Calculated properties

## ZnTe (F-43m), interstitial Si
HSE06 hybrid DFT results
distance between Si and its nearest neighbor Zn in the +2 charge state: 2.79 Å
distance between Si and its nearest neighbor Zn in the 0 charge state: 2.29 Å